Simulation summary

We ran r2SCAN on boron at the nitrogen position (BN) (next to 6 Zr) in Hf<sub>2</sub>Zr<sub>2</sub>CN<sub>3</sub> (space group R3m) (1 in every 12 substituted) and found that its substitution energy is 2.45 eV. When arsenic at the silicon position (AsSi) (site 1 of 4) in TiPt<sub>3</sub>Si<sub>4</sub> (space group Pm) (1 in every 16 substituted) is calculated with r²SCAN+SOC (remark: doubtful: it includes the strain energy of another functional's geometry), the substitution energy is 0.42 eV. When Mg substituting for Bi (site 1 of 2) in Bi2GaAlO6 (space group R3) (1 in 8) is calculated with LDA, the substitution energy is -1.26 eV. When phosphorus at the tellurium position (PTe) (site 1 of 2) in Cd<sub>6</sub>S<sub>3</sub>SeTe<sub>2</sub> (space group P3m1) (1 in every 6 substituted) is calculated with PET-OMat-S (machine-learned potential), the substitution energy is 1.12 eV. We ran PBEsol on Mg substituting for Sn in SnSi6C (space group P1) (1 in 4) and found that its substitution energy is -0.24 eV. We ran PBEsol on arsenic at the silicon position (AsSi) (next to 1 Mo, 5 Si and 4 W) in W<sub>2</sub>MoSi<sub>6</sub> (space group Fmmm) (1 in every 18 substituted) (remark: doubtful) and found that its substitution energy is 1.27 eV. When In substituting for Ti in TiO2 (space group I41/amd) (under +2.4% of biaxial strain in the (001) plane, 1 in 8) is calculated with PBE (remark: doubtful: it includes the strain energy of another functional's geometry), the substitution energy is 7.27 eV. When indium at the tin position (InSn) in SnSi<sub>2</sub>Ge<sub>3</sub> (space group P3m1) (1 in every 4 substituted) is calculated with r2SCAN (remark: doubtful), the substitution energy is 0.06 eV. When aluminum at the silicon position (AlSi) (site 4 of 4) in Zr<sub>3</sub>Si<sub>5</sub>C<sub>8</sub> (space group P-4) (1 in every 10 substituted) is calculated with PET-OMat-S+D3(BJ) (machine-learned potential) (remark: doubtful: it relaxed to a cell whose proportions differ from the given one's by over 8%), the substitution energy is 0.11 eV. When Ag substituting for Cu in CuZnAl4 (space group I422) (1 in 4) is calculated with PBEsol (remark: doubtful: it includes the strain energy of another functional's geometry), the substitution energy is 0.49 eV. When Zn substituting for In in InAlS3 (space group R32) (1 in 6) is calculated with PBE+D3(BJ) (remark: doubtful: it includes the strain energy of another functional's geometry), the substitution energy is 1.13 eV. When Sn substituting for Al in wurtzite AlP (space group P63mc) (1 in 18) is calculated with PBEsol, the substitution energy is 1.86 eV. When hafnium at the niobium position (HfNb) in TiNbCuAl<sub>5</sub> (space group P4/mmm) (1 in every 4 substituted) is calculated with PET-MAD-S 1.6 (machine-learned potential), the substitution energy is 0.30 eV. When gallium at the zinc position (GaZn) (next to 8 Al and 4 Zn) in Zn<sub>3</sub>Al<sub>5</sub> (space group P2/m) (1 in every 12 substituted) is calculated with r2SCAN (remark: doubtful), the substitution energy is 0.11 eV. When indium at the germanium position (InGe) in Ge<sub>3</sub>N<sub>4</sub> (space group I-43d) (1 in every 12 substituted) is calculated with PET-OMat-S (machine-learned potential), the substitution energy is 1.71 eV. We ran PBEsol on gallium at the carbon position (GaC) in Cs<sub>2</sub>PdC<sub>2</sub> (space group P-3m1) (1 in every 12 substituted) (remark: doubtful: it includes the strain energy of another functional's geometry) and found that its substitution energy is 2.52 eV. When hafnium at the zirconium position (HfZr) in anatase-type ZrO<sub>2</sub> (space group I4<sub>1</sub>/amd) (1 in every 18 substituted) is calculated with PBEsol, the substitution energy is -0.16 eV. We ran PBEsol on tantalum at the molybdenum position (TaMo) in ordered Hf<sub>0.5</sub>Zr<sub>0.5</sub>W<sub>0.5</sub>Mo<sub>1.5</sub> (space group R3m) (1 in every 12 substituted) and found that its substitution energy is 0.05 eV. When Cd substituting for Ga (next to 4 Sb) in In2Ga2AsSb3 (space group P1) (1 in 8) is calculated with LDA (remark: doubtful: it includes the strain energy of another functional's geometry), the substitution energy is 0.63 eV. When selenium at the arsenic position (SeAs) (site 4 of 4) in Ga<sub>5</sub>BAs<sub>6</sub> (space group Pmm2) (1 in every 12 substituted) is calculated with PBEsol, the substitution energy is 0.16 eV. When aluminum at the tin position (AlSn) in SnSb<sub>2</sub>Se<sub>2</sub>Te<sub>2</sub> (space group R3m) (1 in every 4 substituted) is calculated with r2SCAN (remark: doubtful: it includes the strain energy of another functional's geometry), the substitution energy is -0.09 eV. We ran PBE on silicon at the carbon position (SiC) (next to 6 W) in TiW<sub>3</sub>C<sub>2</sub>N<sub>2</sub> (space group P3m1) (1 in every 8 substituted) (remark: doubtful: it includes the strain energy of another functional's geometry) and found that its substitution energy is 3.51 eV. When P substituting for Ge in Si2CGe (space group P-4m2) (1 in 8) is calculated with PBE (remark: doubtful: it includes the strain energy of another functional's geometry), the substitution energy is -0.55 eV. We ran r²SCAN+D3(BJ) on As substituting for Se (site 2 of 3) in Ti2SSe3 (space group P3m1) (1 in 12) and found that its substitution energy is 1.70 eV. When zinc at the aluminum position (ZnAl) (site 1 of 2) in C14 ZrAl<sub>2</sub> (space group P6<sub>3</sub>/mmc) (1 in every 24 substituted) is calculated with PET-OMat-S (machine-learned potential), the substitution energy is 0.06 eV. When titanium at the aluminum position (TiAl) in InAlO<sub>3</sub> (space group R32) (1 in every 8 substituted) is calculated with PBE, the substitution energy is 0.57 eV. When iron at the titanium position (FeTi) in ZrTi<sub>2</sub>N<sub>3</sub> (space group P-3m1) (1 in every 8 substituted) is calculated with PET-OMat-S (machine-learned potential), the substitution energy is 3.82 eV. When aluminum at the gallium position (AlGa) in GaN (space group Cmc2<sub>1</sub>) (+1.2% biaxial strain in the (11-20) plane, 1/16 doping) is calculated with LDA, the substitution energy is -1.80 eV. When germanium at the silicon position (GeSi) (site 3 of 3) in PbSiC<sub>2</sub> (space group P3m1) (1 in every 12 substituted) is calculated with LDA (remark: doubtful: it includes the strain energy of another functional's geometry), the substitution energy is 0.85 eV. We ran PBE on bismuth at the tin position (BiSn) (site 1 of 3) in ordered Sn<sub>0.375</sub>Si<sub>0.125</sub>Ge<sub>0.5</sub> (space group Cm) (1 in every 12 substituted) and found that its substitution energy is 0.53 eV. We ran PBE+D3 on In substituting for Ge (site 4 of 9) in Ge9Si (space group R3m) (1 in 36) (remark: doubtful: it includes the strain energy of another functional's geometry) and found that its substitution energy is 0.71 eV. We ran PET-OMAD-S+D3(BJ) (machine-learned potential) on arsenic at the tellurium position (AsTe) (site 3 of 9) in Bi<sub>2</sub>Sb<sub>4</sub>Te<sub>9</sub> (space group P1) (1 in every 18 substituted) and found that its substitution energy is 0.62 eV.